Simulation summary

Within PBEsol, Al5P3As2 [C2] (remark: doubtful) is found to have an average electron effective mass of 0.31 mₑ.
Pt3HgO6 [Cmmm, No. 65] was studied in PBEsol (remark: doubtful: the gap is so narrow that the bands may be inverted), where its average electron effective mass equals 2.92 mₑ.
Within r2SCAN, Ag2SiTe3 [P21/c] is found to have an average electron effective mass of 0.49 mₑ.
ordered K2Se0.5Te0.5 [R-3m, No. 166] was studied in mBEEF, where its average electron effective mass equals 0.36 mₑ.
Cu2MnZrTe4 [Fmm2, No. 42] was studied in PBEsol, where its average electron effective mass equals 0.49 mₑ.
Within r²SCAN+D3(BJ), HfSn2S3Se3 [P3m1, No. 156] is found to have an average electron effective mass of 0.45 mₑ.
Mg3Cd3SeTe5 [P3m1, No. 156] was studied in vdW-DF2, where its average electron effective mass equals 0.09 mₑ.
Within r2SCAN, RbSnSb [R3m] is found to have an average electron effective mass of 0.09 mₑ.
Rb2Na2SeTe [P4mm] was studied in LDA, where its average electron effective mass equals 0.21 mₑ.
Within LDA, KRbTiF4Cl2 [Cm, No. 8] (remark: doubtful) is found to have an average electron effective mass of 5.48 mₑ.
Within r2SCAN, Rb2AcYSe4 [P2/m, No. 10] (remark: doubtful) is found to have an average electron effective mass of 0.56 mₑ.
Sc2InYN4 [C2/m, No. 12] was studied in PBEsol, where its average electron effective mass equals 0.43 mₑ.